{"formula": "trigonal Ca2SrSb2", "sg": "P-3m1", "case": "cell parameters taken from SrCa2As2", "xc": "DFT-r2SCAN", "mean nearest-neighbour distance [Å]": 3.016, "average distance from the Sb site to its 7 nearest neighbors [Å]": 3.119}
{"formula": "tetragonal AgRh5", "sg": "P4/mmm", "case": "pressurized to 4 GPa", "xc": "DFT-r2SCAN", "remark": "without LO-TO splitting", "highest Γ-point phonon frequency [cm⁻¹]": 241}
{"formula": "rhombohedral Pb2TlKBr6", "sg": "R3", "xc": "DFT-r2SCAN", "wavenumber of the lowest-lying optical phonon at the Brillouin zone centre (negative if imaginary) [cm⁻¹]": 32.15}
{"formula": "cubic CoMn2Ge", "sg": "F-43m", "case": "biaxial ε∥ = -2%, (001) plane", "xc": "DFT-PBEsol", "remark": "without LO-TO splitting", "highest Γ-point phonon frequency [cm⁻¹]": 279}